DFT results

crystal; space group; system; theory; result
Al2Ti; Pmmn; (010)-oriented surface, 3.7 Å film; DFT (PBEsol); DOS within ~0.2 eV of EF 1.227 states/eV per atom
AgCuAl3; P-3m1; (11-20) surface, 8.4 Å film; hybrid DFT (HSE06); work function φ 4.46 eV
LaFAt2; R3m; sheet, 2 layers; HSE06+D3; theoretical minimum direct band gap 3.129 eV
Zn3STe2; Imm2; (010) surface, 12.4 Å film; HISS; theoretical energy gap 2.67 eV
TaNb2CN2; P-6m2; W substituting for Nb (next to 3 C and 3 N), 1 in 16; r2SCAN+SOC; DOS within ~0.4 eV of EF 0.303 states/eV per atom
CuGa2Sc2; P4/mbm; v_Sc×, 30-atom cell, from the pure elements; SevenNet-l3i5 (machine-learned potential); E_f 1.98 eV
BaRh2Zn2; I4/mmm; Cs_Ba, 1 in 5; DFT (PBEsol); substitution energy E_sub 2.68 eV
Mg4IrCu; P4/mmm; neutral C interstitial, 24-atom cell; AM05; DOS within ~0.4 eV of EF 0.314 states/eV per atom
MgFeNi2C; P4/mmm; -; hybrid DFT (HSE06); net magnetization 0.37 Bohr magnetons per atom
Bi4CdGa4S; R3m; (010)-oriented surface, 4.4 Å film; DFT (PBEsol); theoretical minimum direct band gap 1.227 eV
K3P; P63/mmc; -; DFT (r2SCAN); highest Γ-point phonon frequency of the simulation cell 179.1 cm⁻¹
Cu3Se2Tl; -; (100) slab, about 14 Å thick; DFT (PBEsol); VBM depth below vacuum 3.93 eV
Mo5S6Se4; Cm; -; PET-MAD-S 1.6+D3(BJ) (machine-learned potential); bulk modulus B0 45 GPa
In3Pt7; P-1; -; optPBE-vdW; DOS within ~0.4 eV of EF 0.532 states/eV per atom
FrO2Y; P63/mmc; (11-20)-oriented surface, 7.1 Å film; r2SCAN+D3(BJ); electron affinity 0.81 eV
GaLa2Ni4Si3; P-4m2; v_Ni× (site 3 of 3), 30-atom cell; hybrid DFT (HSE06); DOS within ~0.4 eV of EF 0.505 states/eV per atom